Calculated properties

1. diamond cubic Si (Fd-3m), Al on Si's site next to interstitial F, charge 0, C1 symmetry, local vibrational mode: the only one, an asymmetric Si-F-Al stretch: RPBE at r²SCAN's lattice harmonic frequency calculated in the 64-atom host supercell with one k-point 658 cm⁻¹
2. α-cristobalite SiO2(101) with 4.9 single silanols per nm², band of the bend of OH bonded to Si (mixed with the Si-O stretch of OH bonded to Si; the lower in wavenumber of 2 such; 4 modes per cell) at the reacting site before the step O-H* + SiMe3Cl → O-SiMe2Cl* + CH4, 1.6 nm² cell: rev-vdW-DF2 (remark: such values missed their lab check in r2SCAN+rVV10) harmonic band position averaged over modes with intensities as weights 904 cm⁻¹
3. m-HfO2, Y atom occupying a Hf lattice site next to a Si atom occupying a Hf lattice site, charge -1, C1 symmetry, local vibrational mode: the 3rd highest of 3, mainly a stretch of O-Si: HSE06 at r²SCAN's lattice (remark: its lab check passed, but had no case like this; the structure may be metastable in r2SCAN; may lie within the host's longitudinal optical band) wave number within the harmonic approximation 869 cm⁻¹
4. β-Si3N4(0001) with 6.0 NH2/nm² and 6.0 NH/nm², band of the antisymmetric N-H stretch of weakly hydrogen-bonded NH2 bonded to Si (one mode per cell) at the reacting site after the step N-MoCl4* + NH3 → N-MoCl3(NH2)* + HCl (earlier: MoCl5 binds at N-H and loses Cl as HCl; one surface proton had also moved), 1.5 nm² supercell: rev-vdW-DF2 (remark: such values missed their lab check in r2SCAN+rVV10; the product may have lower forms) wave number (harmonic) 3463 cm⁻¹
5. GaN(10-10), with one OH on each top Ga and one H on each top N, band of the O-H stretch of weakly hydrogen-bonded OH bonded to Ga (6 modes per cell), 1.0 nm² cell: GGA-PBEsol harmonic band position averaged over modes with intensities as weights 3582 cm⁻¹
6. gaseous ZrCl(OH)⁻, doublet, anion of: chloro(hydroxo)zirconium: ωB97X-D3(BJ) harmonic frequency 1 of 6 (lowest to highest) 30 cm⁻¹, harmonic frequency 2 of 6 (lowest to highest) 312 cm⁻¹, harmonic frequency 3 of 6 (lowest to highest) 314 cm⁻¹, harmonic frequency 4 of 6 (lowest to highest) 324 cm⁻¹, harmonic frequency 5 of 6 (lowest to highest) 620 cm⁻¹, harmonic frequency 6 of 6 (lowest to highest) 4039 cm⁻¹
7. HfZrO4 (Pc), Ga on Hf's site next to interstitial H, polar orthorhombic phase, Hf and Zr in alternate (001) planes, charge -2, C1 symmetry, local vibrational mode: the highest of 3: PBEsol at r²SCAN's lattice (remark: the structure may be metastable in r2SCAN) wave number within the harmonic approximation 1474 cm⁻¹
8. hydroxylated wurtzite ZnO(0001), with 5.6 bridging OH per nm², band of the bend of OH bonded to three Zn (the lower in wavenumber of 2 such; one mode per cell), 1.1 nm² cell: r²SCAN+rVV10 (remark: such values missed their lab check in r2SCAN+rVV10; the slab has an unscreened polarization field) wave number (harmonic) 411 cm⁻¹, harmonic frequency with H replaced by D 308 cm⁻¹
9. sapphire (Al2O3), O monovacancy next to a C atom occupying an Al lattice site, charge +3, C1 symmetry, local vibrational mode: the highest of 3: PBEsol at r²SCAN's lattice (remark: its lab check passed, but had no case like this) wave number within the harmonic approximation 1475 cm⁻¹
10. 4H-SiC (P63mc), interstitial H next to a C self-interstitial, 4H polytype, charge +1, Cs symmetry, local vibrational mode: the 3rd highest of 6, a bend or wag of H across its bond to C: HSE06 at r²SCAN's lattice wave number within the harmonic approximation 1456 cm⁻¹
11. gaseous WOF⁻, triplet, anion of: fluorooxotungsten: ωB97X-D3(BJ) (remark: a ground state's spin is unsure) harmonic frequency 1 of 3 (lowest to highest) 64 cm⁻¹, harmonic frequency 2 of 3 (lowest to highest) 554 cm⁻¹, harmonic frequency 3 of 3 (lowest to highest) 988 cm⁻¹
12. bare Cu(111) surface, band of the bend of CH bonded to two C (mixed with the bend of CH bonded to two C and Cu; bend of NH bonded to C and two Cu; the 2nd highest in wavenumber of 8 such; one mode per cell) at the reacting site after the step aniline → NHPh* + H* (aniline dissociates at a bond to H), 0.9 nm² supercell: r²SCAN+rVV10 (remark: such values missed their lab check in r2SCAN+rVV10; the product may have lower forms) wave number (harmonic) 1326 cm⁻¹, harmonic frequency with H replaced by D 1048 cm⁻¹
13. AlN(10-10) passivated with one NH2 group on every outermost Al and one H atom on every outermost N, band of the symmetric C-H stretch of CH3 bonded to Si (3 modes per cell) at the reacting site after the step N-H* + SiMe3(NMe2) → N-SiMe3* + HNMe2, 0.9 nm² supercell: GGA-PBEsol (remark: the product may have lower forms) harmonic band position averaged over modes with intensities as weights 2940 cm⁻¹
14. gaseous IF2⁻, singlet, anion of: iodine difluoride: ωB97X-D3(BJ) harmonic frequency 1 of 4 (lowest to highest) 192 cm⁻¹, harmonic frequency 2 of 4 (lowest to highest) 192 cm⁻¹, harmonic frequency 3 of 4 (lowest to highest) 408 cm⁻¹, harmonic frequency 4 of 4 (lowest to highest) 446 cm⁻¹
15. Ge(110) covered with hydrogen except at the reacting site, band of the bend of SiH bonded to two Cl and Ge (the lower in wavenumber of 2 such; one mode per cell) at the reacting site after the step SiH2Cl2(g) → SiHCl2* + H* (at two bonded surface atoms (bare Ge and bare Ge)), 1.4 nm² supercell: GGA-PBEsol (remark: the product may have lower forms) wave number (harmonic) 695 cm⁻¹
16. gaseous NHBr⁻, triplet, in loosely held pieces, anion of: bromohydridonitrogen: ωB97X-D3(BJ) harmonic frequency 1 of 4 (lowest to highest) 152 cm⁻¹, harmonic frequency 2 of 4 (lowest to highest) 427 cm⁻¹, harmonic frequency 3 of 4 (lowest to highest) 428 cm⁻¹, harmonic frequency 4 of 4 (lowest to highest) 3135 cm⁻¹
17. clean Si0.5Ge0.5(001)-2×1, band of the Si-Si stretch of SiH bonded to two Cl and Si (mixed with the motion of the slab's own bonds; symmetric Si-Cl stretch of Cl bonded to Si; one mode per cell) at the reacting site after the step SiH2Cl2(g) → SiHCl2* + H* (at the two atoms of one dimer (bare Si and bare Si)), 2.5 nm² supercell: rev-vdW-DF2 (remark: the product may have lower forms) wave number (harmonic) 430 cm⁻¹
18. gaseous SiBrI2, name: bromodiiodosilyl radical: ωB97X-D3(BJ) harmonic frequency 1 of 6 (lowest to highest) 74 cm⁻¹, harmonic frequency 2 of 6 (lowest to highest) 85 cm⁻¹, harmonic frequency 3 of 6 (lowest to highest) 131 cm⁻¹, harmonic frequency 4 of 6 (lowest to highest) 309 cm⁻¹, harmonic frequency 5 of 6 (lowest to highest) 436 cm⁻¹, harmonic frequency 6 of 6 (lowest to highest) 469 cm⁻¹
19. β-Ga2O3 (C2/m), C atom occupying an O lattice site next to a Be atom occupying a Ga lattice site, charge +3, at a 6-fold site of Ga and a 4-fold site of O, C1 but nearly Cs symmetry, local vibrational mode: the highest of 3, an asymmetric O-C-O stretch: HSE06 at r²SCAN's lattice (remark: its lab check passed, but had no case like this) wave number within the harmonic approximation 1418 cm⁻¹